compound & symmetry & case & functional & hole deformation potential Ξ$_{h}$ [eV] \\
\hline
In$_{4}$S$_{3}$ & Pnnm & temperature: 600, bands: hse06, carriers: holes, doping: 19 & strained cells' levels (r²SCAN, without spin-orbit coupling) & 2.7 \\